{"formula": "La2ZnSb4", "sg": "P-4m2", "xc": "r²SCAN+rVV10", "net magnetic moment [μB/atom]": 0.00}
{"formula": "Cr3Al", "sg": "R-3m", "xc": "r2SCAN meta-GGA", "largest atomic moment [μB]": 2.49, "magnetisation [T]": 0.00, "lead of parallel spins over the best other order [meV per magnetic atom]": -274}
{"formula": "CuGd3O6", "sg": "R-3, no. 148", "xc": "r²SCAN+U", "remark": "the magnetic order is undecided", "net magnetic moment [μB/atom]": 1.90}
{"formula": "Ti4ScN5(010)", "sg": "Immm, no. 71", "xc": "r2SCAN meta-GGA", "surface energy [J/m2]": 1.45}